DFT-LDA run on (100) Sc2Mn2CSi2 surface in I4/mmm, 9.4 Å film finished: net magnetization = 0.37 Bohr magnetons per atom
DFT (PBEsol) run on ScPbIO6 in P312, (11-20) surface, 10.7 Å film finished: surface formation energy = 0.99 J/m²
r2SCAN+D3(BJ) run on δ-GaSe, Te incorporated on the Se sublattice (site 3 of 4), 1 in 24 finished: unit cell dimension a = 3.767 angstrom, lattice parameter c = 32.30 angstrom, ⟨d_NN⟩ (dopant site, 3-fold coordination) = 2.620 angstrom, volume change per atom = 1.034 %
DFT (PBEsol) run on Ba2RhNi in R3m, neutral Ba vacancy (site 1 of 2), 28-atom cell finished: density of electronic states g(E) within roughly 0.4 eV on either side of the Fermi level = 1.065 states/eV per atom, near-E_F spin polarization = 3.79 %, net spin magnetization integrated over the cell = 2.258 μ_B, maximum local spin moment = 0.044 μ_B